First-principles data

monoclinic ZrO2 (space group P21/c), Sc on Zr's site next to Ti on Zr's site, charge 0, spin 1/2, about C1 symmetry, nucleus: Zr with 7 O at 2.04 to 2.26 Å, 2.18 Å from the atom with the most spin | HSE06 (remark: a lower, rearranged state exists; the isotropic part is numerically unsure by about 3 MHz; the isotropic part lacks core polarization) | ⁹¹Zr hyperfine interaction tensor eigenvalue closest to zero 9.57 MHz | intermediate-magnitude principal value of the ⁹¹Zr hyperfine tensor 10.1 MHz | largest-magnitude principal value of the ⁹¹Zr hyperfine tensor 11.2 MHz